Zr2Cu2P3 (space group P-1), neutral P self-interstitial (P_i), 28-atom cell, from the pure elements | r2SCAN+SOC (remark: doubtful: it includes the strain energy of another functional's geometry) | ΔEf: 2.8 eV
InCoTiS3 (space group P21/m), neutral S self-interstitial (S_i), 36-atom cell, from the pure elements | HSE06 (remark: doubtful: it includes the strain energy of another functional's geometry) | ΔEf: 0.7 eV
AuAlS2 (space group P2/c), neutral S vacancy, 32-atom cell, from the pure elements | SevenNet-l3i5 (machine-learned potential) | ΔEf: 1.4 eV
MnHfAs2 (space group P-3m1), neutral Mn vacancy (VMn), 32-atom cell, from the pure elements | r2SCAN+rVV10 (remark: doubtful: it includes the strain energy of another functional's geometry) | ΔEf: 1.4 eV
CaCu2GaGe (space group Imm2), neutral Cu-on-Ge antisite defect (CuGe), 25-atom cell, from the pure elements | PBEsol | ΔEf: 1.1 eV
Li2SnS3 (space group C2/c), neutral S interstitial, 24-atom cell, from the pure elements | r2SCAN | ΔEf: 1.3 eV
HgRhF6 (space group R-3), neutral Hg self-interstitial (Hg_i), 32-atom cell, from the pure elements | PBEsol | ΔEf: -0.3 eV
ordered K0.5Na0.5SnCl3 (space group R3), neutral Sn vacancy (VSn) (6-fold site), 40-atom cell, from the pure elements | PBEsol+D3(BJ) (remark: doubtful: it includes the strain energy of another functional's geometry) | ΔEf: 2.4 eV
Zr2Ti2VN5 (space group R-3m), neutral V vacancy, 40-atom cell, from the pure elements | SG4 (remark: doubtful: it includes the strain energy of another functional's geometry) | ΔEf: 2.3 eV
MnGa2O4 (space group I-4), neutral Mn vacancy (VMn), 35-atom cell, from the pure elements | PBEsol | ΔEf: 2.3 eV
BaMo6Te8 (space group R-3), neutral Te interstitial, 30-atom cell, from the pure elements | PBEsol | ΔEf: 2.0 eV
3R-LiTiS2, neutral Li-on-Ti antisite defect (LiTi), 52-atom cell, from the pure elements | r2SCAN | ΔEf: 0.6 eV